Simulation summary

Q: What does RPBE ΔSCF on r2SCAN+rVV10 geometries give for a Sn atom (in ClSn; bonded to Cl, and to 3 Cu of the surface) of reacted SnCl4 (split into Cl2Sn (on Cu) and 2 × Cl (on Cu)) on adsorbate-free Cu (111) facet (adsorption density 1.14 nm⁻²) (remark: not checked against measurements; other products may be lower)?
A: The XPS chemical shift of Sn 3d5/2 vs. Sn bonded to 4 Cl in SnCl₄(g) (adsorbate-free surface work function added) is -4.46 eV.

Q: What does harmonic transition-state theory on rev-vdW-DF2 give for the reaction CHNH* → CNH* + H* on Ir(111) (remark: this method missed its lab check on barriers)?
A: The log10(kf/s⁻¹) at 200 °C is 4.2, the log10(kf/s⁻¹) at 300 °C is 5.8, the log10(kf/s⁻¹) at 400 °C is 6.9 and the log10 of the reverse rate constant in s⁻¹ at 300 °C, per site at unit coverages is 3.7.

Q: What does ωB97M-V/SMD//B3LYP-D4 with no outer waters give for the aqueous C₂H₂N₃⁻ ion (singlet; ligand, in any protonation state: 1,2,3-triazole)?
A: The intrinsic atomic orbital (IAO) charge of the most negative donor atom is -0.39 e.

Q: What does rev-vdW-DF2//r2SCAN+rVV10 give for pentakis(dimethylamido)tantalum adsorbed on a full inhibitor layer of (dimethylamino)trimethylsilane (bound by SiMe3(NMe2) + H* → SiC3H9* + C2H7N; 2.8 per nm²) on a-SiO₂ (4.1 OH/nm²) (surface cell area 1.45 nm²) (remark: not checked against measurements; one patch of a glass that a learned potential made; the slab has a lower form)?
A: The adsorption energy for molecular (undissociated) adsorption, negative if favorable is -0.59 eV.

Task: estimate the rev-vdW-DF2 result for a layer of oxygen atoms adsorbed on the silicon-terminated (021) face of ZrSi₂ (indexed with c < a < b) (supercell area of 0.92 nm²) (remark: not checked against measurements; the surface itself rearranges; may be far too high, as forms that rebuild the surface were set aside).
Answer: E_f per adsorbate at 15.3 nm⁻² (average, referenced to O₂(g)) -3.81 eV and E_f per adsorbate at 17.5 nm⁻² (average, referenced to O₂(g)) -3.81 eV

Q: What does LDA give for polar orthorhombic (Pca2_1) HfO₂, Y on 12.5% of cation sites, Ce on 6.25% of cation sites, compensating O vacancies on 3.12% of O sites (mechanically free, single Hf₂₆Y₄Ce₂O₆₂ SQS, monodomain, long axis as 1, polarization as 3, sign of P taken from the fluorite reference) (remark: not checked against measurements; the polar phase is strongly distorted)?
A: The stiffness coefficient C44 is 74 GPa, the stiffness coefficient C55 is 62 GPa and the stiffness coefficient C66 is 77 GPa.

Q: What does HSE06 (relaxed in HSE06) give for amorphous gallium zinc oxide (Ga:Zn = 5:1 in atomic ratio) with interstitial hydrogen (174-atom supercell, sample 8) (remark: a learned potential made the glass; the activation energy is too high, to judge by measurements)?
A: The long-range migration enthalpy Em from the ground-state site, q = +1 is 1.41 eV.

Task: estimate the r2SCAN+rVV10 result for a single Ru adatom on Ru(0001) with 25% of the surface-layer atoms replaced by W (remark: this method missed its lab check on metal adatoms; the program warned about an electronic state; the added element's arrangement is assumed).
Answer: E_ads (vs. isolated atom, negative = bound) -5.530 eV

Q: What does transition-state theory with Eckart tunneling on ωB97M-V//ωB97X-D3(BJ) give for the gas-phase abstraction Ir(MeCp)(cod) + OH → Ir(cyclo[C(CH2)CHCHCHCH])(cod) + H2O (cod: 1,5-cyclooctadiene) (remark: not checked against measurements; overstated, as the saddle lies below the reactants)?
A: The log10 k at 100 °C (high-pressure limit, k in cm³ molecule⁻¹ s⁻¹) is -12.2, the log10 k at 200 °C (high-pressure limit, k in cm³ molecule⁻¹ s⁻¹) is -12.5, the log10 k at 300 °C (high-pressure limit, k in cm³ molecule⁻¹ s⁻¹) is -12.7 and the log10 k at 400 °C (high-pressure limit, k in cm³ molecule⁻¹ s⁻¹) is -12.8.

Task: estimate the r2SCAN+rVV10 result for the reaction Si-N + HCl → Si-Cl + H-N of one molecule with one Si-N bond in amorphous Si3N4 (at one 1.77 Å bond picked for a low transition state, with the attacked Si bonded to 4 N, and the leaving N to 3 Si at angles of 108° and 123° to the bond) (remark: this method missed its lab check on reaction energies; a learned potential made the glass; the molecule splits at another bond first; the attacked bond doesn't fully break).
Answer: energy of the product minus that of the free molecule plus the empty glass 1.39 eV

Q: What does CCSD(T)//PBE0-D3(BJ) give for the gas-phase reaction SiMe3(OPh) → SiMe3 + OPh (remark: not checked against measurements)?
A: The bond dissociation energy at 298 K (as an enthalpy) is 425.5 kJ mol⁻¹.

Q: What does transition-state theory on HSE06-D3(BJ)//r2SCAN+rVV10 give for the reaction O-H* + MoCl5 → O-MoCl4* + HCl at a full inhibitor layer of 1,3-diisopropylimidazol-2-ylidene (bound by IiPr → IiPr*; 0.9 per nm²) on a-Al₂O₃ (7.2 OH/nm²) (in-plane cell area 1.11 nm², pressure of the gas 10 Pa) (remark: not checked against measurements; one patch of a glass that a learned potential made; the slab has a lower form; with estimated vibrations)?
A: The kB T² d ln k/dT for the reaction from the adsorbed state at 400 °C is 0.58 eV, the log10(k/s⁻¹) from the adsorbed state at 400 °C is 8.9, the common logarithm of the rate coefficient for the reverse process (per second) at 400 °C is 4.7 and the lg of the reactive collision probability at the surface at 400 °C is 0.0.

Q: What does PBEsol (partly with r2SCAN force constants) + T-matrix and Boltzmann transport give for P incorporated on the As sublattice (P_{As}) in B3 AlAs (uncharged defects, concentration 1×10^20 cm^-3) (remark: the same calculation in r2SCAN missed its lab check)?
A: The mean phonon-defect scattering rate at 0.5 THz (force-constant perturbation only) is 0.00028 ns⁻¹, the mean phonon-defect scattering rate at 1 THz (force-constant perturbation only) is 0.0056 ns⁻¹, the mean phonon-defect scattering rate at 1.5 THz (force-constant perturbation only) is 0.049 ns⁻¹, the mean phonon-defect scattering rate at 2 THz (force-constant perturbation only) is 0.40 ns⁻¹, the mean phonon-defect scattering rate at 3 THz (force-constant perturbation only) is 5.4 ns⁻¹ and the mean phonon-defect scattering rate at 4 THz (force-constant perturbation only) is 8.2 ns⁻¹.

Q: What does HSE06 on r2SCAN geometries give for an In atom (neighbours O at 2.09, 2.11, 2.16, 2.18 and 2.28 Å; H at 2.44 Å; nearest metal Ga at 3.14 Å; 2.11 Å from the defect) at an O vacancy holding two H (charge +1; as H2; the missing O was bonded to 1 In and 2 Ga; nearest metals Ga at 1.8 Å, In at 2.1 Å, Ga at 3.0 Å, Ga at 3.0 Å and Ga at 3.2 Å) in amorphous In-Ga oxide (In:Ga = 1:1) (remark: not checked against measurements; a learned potential made the glass; it may ionize in a larger cell; this method's Ga and In couplings were 30 to 70% too small in two measured radicals; the isotropic part lacks core polarization; this form is never the stable one in HSE06)?
A: The ¹¹⁵In isotropic hyperfine coupling constant is 1287 MHz, the smallest-magnitude principal value of the ¹¹⁵In hyperfine tensor is 1240 MHz, the principal hyperfine parameter Aii of ¹¹⁵In (second largest in magnitude) is 1245 MHz and the principal value of A(¹¹⁵In) with the largest magnitude is 1375 MHz.

Q: What does binary-encounter-Bethe (BEB) theory on Hartree-Fock orbitals with an ωB97M-V threshold give for gaseous Ge(CF3) (name: (trifluoromethyl)germanium) (remark: not checked against measurements)?
A: The electron collisional ionisation rate coefficient in a Maxwellian plasma with kT_e = 2 eV is 3.6e-16 m³/s, the electron collisional ionisation rate coefficient in a Maxwellian plasma with kT_e = 3 eV is 2.1e-15 m³/s, the electron collisional ionisation rate coefficient in a Maxwellian plasma with kT_e = 5 eV is 1e-14 m³/s and the electron collisional ionisation rate coefficient in a Maxwellian plasma with kT_e = 10 eV is 4.8e-14 m³/s.

Task: estimate the G₀W₀@r2SCAN + r2SCAN relaxation energies result for Bi incorporated on the Zr sublattice (Bi_{Zr}) in zircon-type ZrSiO₄ (remark: spin-orbit coupling matters here, and is left out; the host's gap may be too narrow; not converged with the cell's size; not checked against measurements).
Answer: donor level (+/0) above Ev 1.93 eV and acceptor level (0/−) above Ev 2.10 eV

Task: estimate the optB86b-vdW result for 1L-WSe₂ on 2L-MoSe₂ (AbA BaB AbA stacking) (stacking sequence read from the bottom up, capital letters denote anions, lattice-matched by strain) (remark: not checked against measurements).
Answer: lattice constant 3.293 Å, interlayer adhesion energy per interface 25.35 meV/Å², dipole potential step (upper vacuum relative to lower vacuum) 39.5 mV and perpendicular 2D polarization P⊥ (positive from bottom to top) 0.350 pC/m

Q: What does r2SCAN+rVV10 give for a top Sc atom (originally bonded to 6 F) carrying 3 acac (the surface has 3 F fewer) on ScF3(100) at its sixfold site (1.62 nm² cell) (remark: a state may be metastable; crowded by its periodic images)?
A: The atomic charge of Sc from Bader analysis is 2.26 e, the Σq_Bader over the ligands is -2.03 e, the Sc atom outward displacement is -0.02 Å, the length of the shortest bond between Sc and a surface atom is 1.98 Å and the Nb(Sc–surface), remaining is 4.

Q: What does optB86b-vdW on r2SCAN geometries give for an interstitial Cu atom (Cuᵢ) in Mo₂N (molybdenum nitride) in I4₁/amd (remark: not checked against measurements; the host's order may not be its lowest; the perfect host can distort, which makes this less sure; a lower, rearranged form of the interstitial may be missing)?
A: The dissolution energy of Cu, referenced to bulk Cu is 2.73 eV.

Q: What does r²SCAN give for an O atom (bonded to 1 In, 1 Ga and 1 Zn; 3.22 Å from the defect) at interstitial H (charge -1; as H on metal; nearest metals Ga at 1.6 Å, Ga at 2.4 Å, Ga at 2.7 Å, Ga at 2.8 Å and Zn at 3.4 Å) in amorphous mixed oxide of indium, gallium and zinc in the atomic proportions 1:2:1 (remark: such values missed their lab check; a learned potential made the glass; usually not the lowest form at this charge)?
A: The ¹⁷O quadrupole coupling C_Q (eQV_zz/h) is 5.97 MHz and the quadrupolar asymmetry parameter ηQ is 0.21.

Task: estimate the rev-vdW-DF2//r2SCAN+rVV10 result for originally bare AlN(101̄0) in which 2.2 N per nm² were replaced by 3 Cl apiece (0.93 nm² supercell).
Answer: shift of the vacuum level from the unmodified surface, relative to the potential deep in the slab 1.64 eV

Task: estimate the transition-state theory on rev-vdW-DF2//r2SCAN+rVV10 result for the etch step (*Ge)2(*SiCl)GeCl + HCl(g) → (*Ge)2GeCl2 + *SiHCl (HCl breaking the Ge-Si dimer bond) on Si₀.₅Ge₀.₅(100)-2×1 with one Cl saturating the dangling bond of each dimer atom (Ge site with initial bond lengths Ge–Cl 2.16 Å, Ge–Ge 2.44 and 2.45 Å, Ge–Si 2.47 Å, cleavage of the 2.47 Å bond, 1.22 nm² surface cell) (remark: r2SCAN+rVV10 missed its lab check on barriers; one random arrangement of the alloy).
Answer: log₁₀ of the barrier-crossing rate (s⁻¹ per free site) from the gas phase at 25 °C and 1 Torr -19.2, log₁₀ of the barrier-crossing rate (s⁻¹ per free site) from the gas phase at 250 °C and 1 Torr -9.8, log₁₀ of the barrier-crossing rate (s⁻¹ per free site) from the gas phase at 600 °C and 1 Torr -4.6 and log10 of the forward rate constant (s⁻¹) at 25 °C, starting from the adsorbed reactant -12.6

Q: What does r2SCAN ΔSCF give for a hydroxyl's O at an O vacancy holding two H (charge +2) in In₂O₃ in the amorphous phase (remark: a learned potential made the glass)?
A: The 1σ spread of the O 1s core-level binding-energy shift over 4 sites is 0.44 eV.

Q: What does HSE06 give for P incorporated on the Ga sublattice (P_{Ga}) in cubic GaSb (chemical potentials referenced to the elemental phases) (remark: an unsure finite-size correction; not checked against measurements)?
A: The formation energy with the Fermi level at midgap is 2.27 eV, the most stable charge state with the Fermi level at midgap is 1 e, the E_form at the VBM (q = +2) is 1.63 eV, the E_form at the VBM (q = +1) is 1.83 eV and the E_form at the VBM (q = 0) is 2.34 eV.

Task: estimate the B3LYP-D4/C-PCM result for the aqueous-phase scission of the Si-C linkage by HF in the Si(OH)₃-CH₃ cluster representing a low-κ SiCOH dielectric (associative pathway, 3 additional explicit waters, etchant concentration 1 mol/L) (remark: this method missed its lab check).
Answer: ΔG(lower → upper point) at T = 25 °C using the barrier-determining pair from ωB97M-V 183.2 kJ mol⁻¹

Task: estimate the scalar-relativistic LDA result for the Ne + Se system (two neutral atoms in free space) (lowest state found, E(AB) − E(A) − E(B)) (remark: not checked against measurements).
Answer: interaction energy at a separation of 0.15 Å 11253.3 eV, interaction energy at a separation of 0.2 Å 6518.4 eV, interaction energy at a separation of 0.25 Å 4156.5 eV, interaction energy at a separation of 0.3 Å 2729.2 eV, interaction energy at a separation of 0.35 Å 1851.3 eV and interaction energy at a separation of 0.4 Å 1295.1 eV

Task: estimate the r2SCAN+rVV10 result for O-deficient, Al-doped monoclinic HfO₂ (P21/c), 6.25% of cation sites holding Al and 1.56% of O sites empty for charge neutrality (in-plane cell vectors of the polar phase's (001) plane scaled by 0% biaxial strain, own orientation of lowest energy, one special quasi-random Hf₃₀Al₂O₆₃ cell).
Answer: effective CN of Al 5.2, average bond length of Al 1.927 Å, effective CN of Hf 6.6, average bond length of Hf 2.118 Å, effective CN of O 3.3 and average bond length of O 2.106 Å

Task: estimate the ωB97M-V//PBE0-D3(BJ) result for the gas-phase reaction MoCpMe(CO)3 + H2 → MoHMe(CO)3 + CpH (remark: not checked against measurements).
Answer: molar enthalpy of reaction, Δ_rH_m, at 298 K 249.1 kJ mol⁻¹, Gibbs free energy change of the reaction at 298 K and 1 bar 224 kJ mol⁻¹, Gibbs free energy change of the reaction at 500 K and 1 bar 206 kJ mol⁻¹ and Gibbs free energy change of the reaction at 700 K and 1 bar 189 kJ mol⁻¹

Q: What does harmonic transition-state theory on rev-vdW-DF2 give for the reaction CCCC* → 2 C2* on Al/Co-terminated CoAl(110) (remark: this method missed its lab check on barriers; the program warned about an electronic state)?
A: The log10 of the reverse rate constant in s⁻¹ at 300 °C, per site at unit coverages is 2.2.

Q: What does r²SCAN give for interstitial C at the coincidence interface of Si-terminated CoSi2(111) with bcc Ta(110) (one solute atom per 1.22 nm², matched at 5:8 surface cells, rotated by 24.7°, Ta strained by 0.5% and -1.5%) (remark: this method missed its lab check; an idealized interface, with no sites tried inside the Ta; the conductor would break within itself first)?
A: The Rice-Wang change in work of separation per solute atom, solute on the Ta fracture surface (negative if embrittling) is -0.75 eV and the work of separation with solute minus that without, per area (solute on the Ta side of the fracture) is -0.10 J/m^2.

Task: estimate the rev-vdW-DF2 result for HCHO(a) → HCO(a) + H(a) on the Al-terminated (110) face of Al₃Ta.
Answer: TS C···H distance (bond cleavage) 1.85 Å, magnitude of the imaginary vibrational wavenumber at the saddle point, slab kept rigid 163 cm-1, transition-state net Bader charge of the adsorbate -1.49 e and ZPE correction to Ea,fwd -0.18 eV

Task: estimate the ωB97M-V/SMD//B3LYP-D4 with no outer waters result for [Sb(OH)₃]⁰(aq) (trig. pyramidal, 2S + 1 = 1).
Answer: Sb partial atomic charge (IAO) 1.64 e, mean IAO partial charge on the OH ligands -0.55 e and maximum hydrogen IAO charge 0.399 e